Simulation summary

Ta6Mo (space group #166); r2SCAN; minimum Ta–Ta interatomic distance: 2.74 Å; Ta–Mo nearest-neighbor distance: 2.78 Å
Sr2AgAl4Ge3 (space group P-4m2); r2SCAN; Al–Ge nearest-neighbor distance: 2.59 Å; Ag–Al nearest-neighbor distance: 2.62 Å; Sr–Ag nearest-neighbor distance: 3.41 Å
MgNi6As3P (space group #187); r2SCAN; Ni–As nearest-neighbor distance: 2.30 Å; Ni–P nearest-neighbor distance: 2.32 Å; Mg–As nearest-neighbor distance: 2.78 Å
Li2WSi2O7 (space group P-1); r2SCAN+U; Si–O nearest-neighbor distance: 1.60 Å; Li–O nearest-neighbor distance: 1.95 Å; W–O nearest-neighbor distance: 1.98 Å
Mn2O(PO4) (space group #58); r2SCAN+U; P–O nearest-neighbor distance: 1.53 Å; Mn–O nearest-neighbor distance: 1.85 Å
Sr6Te3Se2S (space group #12); r2SCAN+rVV10; Sr–S nearest-neighbor distance: 3.09 Å; Sr–Se nearest-neighbor distance: 3.14 Å; Sr–Te nearest-neighbor distance: 3.27 Å
Tm2MoSbO8 (space group #65); r2SCAN+U; Mo–O nearest-neighbor distance: 1.88 Å; Sb–O nearest-neighbor distance: 1.95 Å; Tm–O nearest-neighbor distance: 2.15 Å
Ba3TaP3O (space group #62); r2SCAN+rVV10; Ta–O nearest-neighbor distance: 1.87 Å; Ta–P nearest-neighbor distance: 2.38 Å; Ba–O nearest-neighbor distance: 2.62 Å